Computed values

harmonic transition-state theory on optB88-vdW//rev-vdW-DF2 run on reaction Ru(PhEt)(chd)* → Ru(cyclo[CH2CHCHCHCHCH])(PhEt)* + H* on Ru(0001) precovered with 0.6 PhEt per nm², 1.59 nm² cell, PhEt: ethylbenzene, chd: 1,3-cyclohexadiene (remark: the same calculation in rev-vdW-DF2 missed its lab check on clean surfaces' barriers; any barrier to entering the layer is left out; may be too fast, as any rise to the separated fragments isn't counted) finished: log10 of the reactive sticking probability at 300 °C, assuming no blocking by the layer = 0.0
harmonic transition-state theory on rev-vdW-DF2 run on the reaction N2* → 2 N* on Mo(110) precovered with 7.1 NH per nm², 1.12 nm² cell (remark: this method missed its lab check on clean surfaces' barriers; the layer has a lower arrangement that the search missed; the layer rearranges into a higher form than its reference, and a lower one may exist; the search may have missed a lower arrangement of the layer; any barrier to entering the layer is left out) finished: log10 of the reactive sticking probability at 300 °C, assuming no blocking by the layer = -0.1